Formula  Space group  Functional  Result
NaHf2Ta4Bi2  Pmmm  r²SCAN  volume 23.8 Å³ per atom
InCdNaI₃Br  Pnma  r²SCAN  shear modulus 8 GPa; Young's modulus 20 GPa